First-principles data

| Compound | Symmetry | Case | Theory | Remark | Result |
|---|---|---|---|---|---|
| SrPbHf2O6 | Imm2 | +2% uniaxial strain along [001], other dimensions held | DFT (PBEsol) | - | lowest zone-centre optic mode frequency (negative when imaginary) 35.15 cm⁻¹; ε<sub>∞</sub> (isotropic average) 5.397; long-wavelength refractive index n<sub>∞</sub> averaged over polarisation directions 2.323 |
| ZrNbSe4 | I-4m2 | - | DFT (PBEsol) | - | elastic stiffness c33 73.73 GPa; elastic stiffness c44 30.68 GPa; ħω_p (directional average) 3.044 eV; Drude plasma frequency for light polarized in the basal plane 3.342 eV; c-axis Drude plasma frequency 2.338 eV; ⟨ρλ⟩ (orientational average) 25.34 10⁻¹⁶ Ω m² |
| WMn<sub>2</sub>Pt | P4/mmm | uniaxial strain ∥ [110]: +0.8% | DFT (PBEsol) | without LO-TO splitting | ω<sub>max</sub>(Γ) 265 cm⁻¹ |
| Mg<sub>4</sub>La<sub>2</sub>ZnHg<sub>3</sub> | Amm2 | - | optB86b-vdW | doubtful: it includes the strain energy of another functional's geometry | alloy formation enthalpy from the I4/mmm parent compounds Mg<sub>2</sub>LaZn<sub>2</sub> and Mg<sub>2</sub>LaHg<sub>2</sub> -0.250 meV atom⁻¹ |
| Sc<sub>2</sub>N | R-3m | - | HSE06 hybrid DFT | - | lowest zone-centre optic mode frequency (negative when imaginary) 217.1 cm⁻¹ |
| La<sub>2</sub>B | R-3m | - | DFT (PBEsol) | - | E<sub>f</sub> 0.17 eV atom⁻¹ |
| Ga<sub>3</sub>Al<sub>2</sub>N<sub>4</sub>P | Cm | ε<sub>biax</sub> = -1% in the (010) plane | r2SCAN meta-GGA | - | lowest zone-centre optic mode frequency (negative when imaginary) 111.1 cm⁻¹ |
| LaFe<sub>2</sub>C<sub>2</sub> | I4/mmm | ε<sub>biax</sub> = +1.5% in the (001) plane | HSE06 hybrid DFT | - | computed electronic band gap 0.00 eV |
| MnFeCo2Ni6 | Pm | - | AM05 | - | N(E) within ~0.4 eV of E<sub>F</sub> 1.347 states/eV per atom; spin polarisation in the vicinity of the Fermi level -39.91 %; max. atomic spin moment m<sub>s</sub> 2.411 Bohr magnetons |
| Sr3CaCu2 | P4/mmm | - | SevenNet-0 (machine-learned potential) | - | bulk modulus 22 GPa |
| hexagonal close-packed ruthenium | - | uniaxial strain ∥ [1-100]: -2% | r2SCAN meta-GGA | - | mean strain normal to the load axis 0.478 % |
| BaCo<sub>2</sub>F<sub>6</sub> | P-31m | - | AM05+U | - | net spin moment 0.67 Bohr magnetons per atom |